Compound	Symmetry	System	Method	Result
HfRh4In2Si	P4/mmm	-1% equibiaxial strain in (001)	rVV10	density of states within about 0.2 eV of the Fermi level 0.469 states/eV per atom
Co4CuAg	P4/mmm	-	optB88-vdW	density of states within about 0.2 eV of the Fermi level 0.946 states/eV per atom; spin polarisation near the Fermi level -64.47 %; largest spin moment on one atom 1.585 μB